compound  space group  case  theory  result
Sb₄Se₃  No. 62  P = 0.5 GPa  r2SCAN+D3(BJ)  distance from antimony to the furthest atom in its first coordination sphere 2.880 Å; volume change -3.950 %
In5GaAsPSb4  Cm  +0.5% uniaxial strain along [100]  r2SCAN meta-GGA  distance from antimony to the furthest atom in its first coordination sphere 2.860 Å; ⟨ε⊥⟩ -0.164 %
Si₂Sb₂TeSe₅  No. 1  P = 3 GPa  r2SCAN+D3(BJ)  distance from antimony to the furthest atom in its first coordination sphere 3.003 Å; volume change -8.342 %
Al₂Ga₂SbAs₃  No. 25  biaxially strained by -0.75% in the (001) plane  HSE06 hybrid DFT  distance from antimony to the furthest atom in its first coordination sphere 2.610 Å; strain component in the direction normal to (001) 0.677 %
Sr₂CdSb₂  No. 36  under uniaxial strain of -0.5% in the [001] direction  HSE06 hybrid DFT  distance from antimony to the furthest atom in its first coordination sphere 3.444 Å; ⟨ε⊥⟩ 0.120 %
Ga₃Al₂P₃Sb₂  No. 44  biaxially strained by -1% in the (001) plane  r2SCAN meta-GGA  distance from antimony to the furthest atom in its first coordination sphere 2.642 Å; strain component in the direction normal to (001) 0.903 %
In₃Ga₃Sb₂P₄  No. 8  biaxially strained by +1.6% in the (001) plane  r2SCAN meta-GGA  distance from antimony to the furthest atom in its first coordination sphere 2.843 Å; strain component in the direction normal to (001) -1.248 %
ScSbO4  Cmmm  -  r2SCAN meta-GGA  distance from antimony to the furthest atom in its first coordination sphere 2.029 Å